Simulation summary

With HSE06 ΔSCF on r2SCAN+rVV10 geometries, we obtain for a surface Zn atom (bonded to 4 O, and to F of the adsorbate; 1.2 Å below the adsorbate-free surface's top heavy atom) beside intact adsorbed BF3 on ZnO(0001) (wurtzite, hydroxylated, 5.6 bridging OH/nm²) (0.92 nm⁻² coverage) (remark: its lab check passed, but had no case like this; the slab has an unscreened polarization field; the slab's own field lowers the top's lines by roughly 0.2 eV against the substrate's; a bond of the surface opens) a Zn 2p3/2 BE shift from the substrate signal of 0.55 eV.